{"compound": "clean Ir(111) surface", "system": "surface Ir atom (bonded to 9 Ir, and to C and Ru of the adsorbate; 0.2 Å above the adsorbate-free surface's top heavy atom) beside intact adsorbed RuCp2, adsorbed at an areal density of 0.98/nm²", "method": "RPBE ΔSCF on r2SCAN+rVV10 geometries", "remark": "its lab check passed, but had no case like this; partly dissociated, with a bond stretched by over 18%; at best metastable, as a reacted form is lower", "EB(Ir 4f7/2) (EF = 0, calibrated to one experimental line) [eV]": 60.43, "Ir 4f7/2 chemical shift referenced to the substrate's own Ir 4f7/2 line [eV]": -0.38}